Compound	Symmetry	System	Method	Remark	Result
HfZrTiN3	P3m1	+1% biaxial strain in the (0001) plane	vdW-DF-C09	-	computed bandgap 0.00 eV
CdIn2SnO4	P-3m1	-	r2SCAN+rVV10	doubtful	total density of states (TDOS) at EF 0.158 states/eV per atom
FeCoPt	Imm2	+2% uniaxial strain along [010]	DFT (PBEsol)	-	electronic DOS in a window of about ±0.2 eV centered on the Fermi energy 1.127 states/eV per atom; ⟨vF⟩ 2.774 10⁵ m/s; spin polarization near the Fermi level -64.04 %; maximum local spin moment 2.700 μB; strain energy per atom 1.821 meV per atom; axial stress under uniaxial loading (tensile positive) 2.461 GPa
ReMoO₆	P4mm	-	DFT (PBE)	-	volume per atom 13.7 Å^3/atom